Simulation summary

We ran optB88-vdW//PBE0-D3(BJ) on the gas-phase reaction Al(acac)I2 → Al(CH3)I2 + CH3C(O)CHCO (acac: acetylacetonate) (remark: not checked against measurements) and found that its reaction enthalpy at 298 K is 335.0 kJ/mol. We ran HSE on the P-P pair (P_Ge–P_Ge) in germanium (most stable geometry for each charge state) (remark: the pair may not be bound) and found that its transition level above the valence band top at a hydrostatic volume change of -1.5% (+2/+1) is 0.197 eV, its transition level above the valence band top at a hydrostatic volume change of +1.5% (+2/+1) is 0.176 eV, its transition level above the valence band top at -2% biaxial strain in the (001) plane in the most favourable orientation (+2/+1) is 0.089 eV, its transition level above the valence band top at -1% strain under uniaxial stress along [110] in the most favourable orientation (+2/+1) is 0.087 eV and its transition level above the valence band top at +1% strain under uniaxial stress along [110] in the most favourable orientation (+2/+1) is 0.100 eV. When an N atom (in C3H3N2; bonded to H and 2 C) of reacted imidazole (split into C3H3N2 (on Mo) and H (on Mo)) on O-covered Mo(110) (0.50 ML, threefold sites, 2×1) (at a coverage of 0.89/nm²) is calculated with r²SCAN ΔSCF on r²SCAN+rVV10 geometries (remark: its lab check passed, but had no case like this; other products may be lower), the core-level N 1s binding energy (from the Fermi level, calibrated to one measured line) is 400.15 eV. We ran CCSD(T) with measured sublimation enthalpies and rev-vdW-DF2's formation energy of the solid on the reaction TiCl4(g) + 5/2 [AlI3]2(g) + 7/2 H2(g) → TiAl(s) + 4 AlClI2(g) + 7 HI(g) and found that its reaction enthalpy at 298 K is 8.54 eV. When Ni(CH3NC(CH2)NCH3)(Me-amd) adsorbed on Si-terminated NiSi2(111) (Me-amd: N,N'-dimethylacetamidinate) is calculated with rev-vdW-DF2, the shortest bond from adsorbate Ni to surface Si is 2.32 Å, the shortest bond from adsorbate Ni to surface Ni is 2.55 Å, the shortest bond from adsorbate C to surface Si is 2.00 Å, the shortest bond from adsorbate N to surface Si is 1.80 Å, the longest C-C bond length within the adsorbate is 1.51 Å and the longest Ni-N bond length within the adsorbate is 2.06 Å. When w-Al0.75Sc0.25N with 6.25% Zr and 2.08% compensating vacancies on the cation sublattice ((0001) film, ε_xx = ε_yy = -1%, single SQS cell (Al32Sc12Zr3N48)) is calculated with r²SCAN (remark: the same calculation in r2SCAN+rVV10 missed its lab check), the electromechanical coupling kt² is 16.8 %. We ran r²SCAN-D4//ωB97X-D3(BJ) on the gas-phase ion-pair formation e⁻ + BMe2(NH2) → BMe(NH2)⁺ + CH3⁻ + e⁻ (remark: not checked against measurements) and found that its thermochemical threshold energy at 0 K is 10.41 eV. We ran HSE06 (partly with r²SCAN force constants) + T-matrix and Boltzmann transport on a Ti atom occupying a Ga lattice site in gallium(III) phosphide (1×10²⁰ cm⁻³ of defects in the +1 charge state, neglecting phonon-carrier scattering) (remark: the same calculation in r2SCAN missed its lab check on dopants that give free carriers; the defect's scattering is probably a little low; from a small supercell, whose images affect the defect strongly) and found that its reduction of the lattice thermal conductivity at 300 K is 54 % and its added thermal resistivity at 300 K is 10 m K/kW. We ran rev-vdW-DF2 on the surface reaction CH2CCH2(a) → CH2CCH(a) + H(a) on the N termination of ε-TaN(10-11) (remark: not checked against measurements) and found that its reaction energy (each species adsorbed separately) is -0.77 eV. We ran r²SCAN on r²SCAN+rVV10 geometries on a surface Cu atom (bonded to H and 9 Cu, and to Si of the adsorbate; 0.1 Å above the adsorbate-free surface's top heavy atom; one of 2 alike) beside intact adsorbed SiH3(NiPr2) on bare Cu(111) (coverage 1.14 per nm²) (remark: at best metastable, as a reacted form is lower) and found that its Bader charge of Cu (ground state) is -0.01 e, its Bader charge of Cu (with the core hole, counting its charge) is 0.50 e and its range of the initial-state Cu 2p3/2 shifts over the like atoms (highest less lowest) is 0.11 eV. We ran r²SCAN+rVV10 on one NH3 molecule in non-crystalline SiC hydrogenated to 42 at.% H (cell formula Si40C44H60) (in the ring of 9 Si and 9 C atoms forming one cell's bottleneck, centred 1.17 Å from the nearest atom of the undisturbed network, closest approach 1.51 Å (H to H)) (remark: not checked against measurements; the glass is a bond-switching model; a lower path may be missing) and found that its barrier to permeation (highest point of the easiest path through the glass, relative to the free gas) is 1.69 eV, its barrier to diffusion (highest point of the easiest path through the glass, relative to the lowest site) is 1.96 eV and its zero-point correction to the barrier to permeation is 0.12 eV. We ran r²SCAN+rVV10 on polar o-ZrO2 co-doped on the cation sublattice with Lu (3.12%) and Nb (3.12%) (relaxed lattice parameters and positions (zero stress), one Zr30LuNbO64 SQS, no configurational averaging) and found that its mean Born effective charge of Lu is 3.96 e, its mean Born effective charge of Zr is 5.38 e, its mean Born effective charge of Nb is 6.27 e and its mean Born effective charge of O is -2.68 e.